formula, symmetry, case, theory, remark, result
3C-SiC, F-43m, Al on Si's site next to B on C's site, HSE06, -, trap level E_t − E_v (-/0) 1.02 eV; trap depth E_c − E_t (-/0) 1.21 eV; trap level E_t − E_v (2-/-) 2.03 eV; trap depth E_c − E_t (2-/-) 0.20 eV
t-zirconia, -, Na interstitial (Na_i), DD-RSH-CAM, further charges may be stable, 300 K emission peak width (FWHM) for capture of a VBM hole by the 0 charge state 0.65 eV
triclinic CeHf3O8, P-1, "(102) face, CeHfO6 termination above 2 Hf", r2SCAN, -, calculated forbidden gap width at the crystal surface 1.94 eV
rhombohedral CmH2Br, R-3m, -, r2SCAN+rVV10, -, energy cost of exfoliation per unit area (ΔE_exf) 15.1 meV/Å²; energy of exfoliation 24 meV atom⁻¹; single-layer ionization energy (IE) 5.78 eV
monoclinic AuAsO4, C2/c, Mo-for-As substitution (MoAs), DD-RSH-CAM, -, trap level E_t − E_v (0/+) 3.49 eV; trap depth E_c − E_t (0/+) 2.16 eV; trap level E_t − E_v (-/0) 5.01 eV; trap depth E_c − E_t (-/0) 0.64 eV
rock-salt lithium fluoride, -, Schottky defect pair, CCSD(T) embedded in RPA+, The program warned of coarse_exchange_mesh, "E_f (infinitely separated, fully charged defects) 2.35 eV"
orthorhombic Ba8IrPt2Au, Cmmm, "(001) face, Ba2Au termination above Pt and, on the other side, Pt termination above 2 Ba", r2SCAN, -, average surface energy 0.52 J/m2; mean direction-averaged surface stress (tensile positive) 0.3 N/m
CaMn2O4, Pbcm, "(010) surface, ending in 2 O over 2 Mn, from the bulk band edges", r2SCAN+U, -, electron affinity 4.68 eV
monoclinic copper diselenite, C2/c, "(100) face, Se termination above 2 O", r2SCAN+rVV10, -, local magnetic moment of the topmost Cu atoms 0.64 μB
LiBC, P63/mmc, "neutral Li vacancy, Li-rich", r2SCAN, -, energy of formation 1.94 eV
α-quartz silica, P3_221, complex of a Ga-for-Si substitution and a C-for-Si substitution (GaSi–CSi), r2SCAN, the host may rearrange around C_Si–Ga_Si(+1), association energy for (C_Si-Ga_Si)^+ formed from C_Si^+ + Ga_Si^0 (positive if bound) 0.93 eV
MgZnSe2, Pmn21, "(010) surface, ending in ZnSe over ZnSe and, on the other side, ending in MgSe over MgSe", r2SCAN+rVV10, -, average surface energy 0.55 J/m2; E_SS − E_V (filled surface states) 0.15 eV; mean direction-averaged surface stress (tensile positive) 0.2 N/m
fluorite-type calcium fluoride, -, "Cu_i migration, +2 charge state, unpaired electrons: 1", r2SCAN, this method missed its lab check, three-dimensional diffusion barrier 2.04 eV
double perovskite Sr2NiTeO6, C2/m, "(110) face, a half layer of Ni termination above O, from the bulk band edges", r2SCAN+U, -, VBM depth below vacuum 5.37 eV
cubic NbIr3, Pm-3m, "(111) face, NbIr3 termination above NbIr3", r2SCAN, -, mean of the two principal surface stresses (tension positive) 3.2 N/m
Mg3Al2Si3O12, Ia-3d, B on Si's site, r2SCAN with HSE06 band edges, further charges may be stable, trap level E_t − E_v (-/0) 1.74 eV; trap depth E_c − E_t (-/0) 5.31 eV
monoclinic hafnium oxide, -, complex of a Mg-for-Hf substitution and a Lu-for-Hf substitution (MgHf–LuHf), PBE0, the host may rearrange around Lu_Hf–Mg_Hf(+2); the host may rearrange around Lu_Hf–Mg_Hf(+1), trap level E_t − E_v (+/2+) 0.60 eV
Mg3As2, Ia-3, "interstitial As, in the growth that favours it most", r2SCAN with HSE06 band edges, further charges may be stable, E_form at the VBM (q = +3) 0.28 eV; E_form at the VBM (q = +2) 0.71 eV; E_form at the VBM (q = +1) 1.22 eV; E_form at the VBM (q = 0) 1.83 eV; E_form at the VBM (q = -1) 2.94 eV; E_form at the VBM (q = -2) 5.92 eV
c-indium oxide, -, complex of a Hf-for-In substitution and a C-for-O substitution (HfIn–CO), PBE0, at or just beyond a band edge in HSE06, trap level E_t − E_v (-/0) 3.20 eV; trap depth E_c − E_t (-/0) 0.10 eV
wurtzite GaN, P63mc, "Si on Ga's site, in the growth that favours it most", r2SCAN with HSE06 band edges, further charges may be stable, E_form at the VBM (q = +1) -2.14 eV; E_form at the VBM (q = 0) 1.03 eV
scheelite lutetium niobate, I4_1/a, Lu interstitial (Lu_i), r2SCAN with HSE06 band edges, -, ZPL energy for hole capture by the +2 charge state 3.45 eV; Franck–Condon shift for hole capture at charge +2 0.97 eV; average phonon energy ⟨ħω⟩ for hole trapping at a defect of charge +2 65 meV; lower bound on the HR factor for hole capture at charge +2 14.8; classical nonradiative hole-trapping barrier (defect charge +2 before capture) 1.59 eV; luminescence band maximum for radiative capture of a hole by the defect with charge +2 2.48 eV
hexagonal Ce2CoSi3, P6/mmm, "(20-21) face, CoSi3 termination above 4 Ce", r2SCAN, -, local magnetic moment of the topmost Co atoms 0.30 μB; local magnetic moment of the topmost Ce atoms 0.91 μB
orthorhombic YPdSn, Pnma, "(101) face, Y termination above YPdSn", r2SCAN, -, "shift of the outer Y atoms toward the vacuum, relative to the slab midplane -0.20 angstrom"
monoclinic C14H8AgN5, C2/c, "(13-1) face, NH termination above H, H, NH and 2 H", r2SCAN+rVV10, -, calculated forbidden gap width at the crystal surface 1.72 eV
tetragonal BaOs2P2, I4/mmm, -, r2SCAN, -, calculated fundamental gap including spin–orbit effects 0.00 eV
monoclinic Ag2ZnIn2S5, Cm, "Zn-on-In antisite defect (ZnIn), site 2a at 0.81 0 0.8", DD-RSH-CAM, -, trap level E_t − E_v (-/0) 0.11 eV; trap depth E_c − E_t (-/0) 1.59 eV
cubic GdIr2, Fd-3m, "(100) face, a half layer of Gd termination above 2 Ir", r2SCAN, -, mean of the two principal surface stresses (tension positive) 1.8 N/m
monoclinic Sr2VN3, C2/c, "Si-for-N substitution (Si_N), site 8f at 0.22 0.34 0.37, in the growth that favours it most", r2SCAN with HSE06 band edges, -, E_form at the VBM (q = +3) -0.65 eV; E_form at the VBM (q = +2) 0.13 eV; E_form at the VBM (q = +1) 1.20 eV; E_form at the VBM (q = 0) 3.15 eV; E_form at the VBM (q = -1) 4.88 eV
zinc-blende InAs, F-43m, "Sb on In's site, in the growth that favours it most", r2SCAN+rVV10 with HSE06 band edges, further charges may be stable, E_form at the VBM (q = +2) 0.24 eV; E_form at the VBM (q = +1) 0.66 eV
La0.25V0.75Pd3, Pm-3m, random substitutional alloy, r2SCAN, -, formation energy from the elements -0.38 eV atom⁻¹
C15 TaV2, -, "(100) face, Ta termination above 2 V and, on the other side, 2 V termination above Ta", r2SCAN, -, average surface energy 3.02 J/m2; mean direction-averaged surface stress (tensile positive) 2.3 N/m
tetragonal ordered Mg0.25Hg0.25Zn0.5Se, I-42m, "Li-for-Mg substitution (LiMg), in the growth that favours it most", r2SCAN+rVV10 with HSE06 band edges, -, defect formation energy at mid-gap 0.13 eV